Compound, Symmetry, Functional, Result
Pb₂S₃Se₃Sn₄, P3̄m1, MACE-MPA-0 (machine-learned potential), G_VRH 20.56 GPa; VRH Young's modulus 54.11 GPa; elastic constant C11 75.03 GPa; elastic constant C12 30.39 GPa; elastic constant C13 41.17 GPa; elastic constant C33 64.61 GPa
Ge₂NiRu₃SiZr₂, Pm, PET-OMat-S (machine-learned potential), G_VRH 67.61 GPa; VRH Young's modulus 179.4 GPa; ω_max(Γ) of the simulation cell 390.1 cm⁻¹; Voigt-Reuss-Hill Poisson ratio ν_VRH 0.327; polycrystalline P-wave velocity 5.564 km/s; vt (polycrystal) 2.822 km/s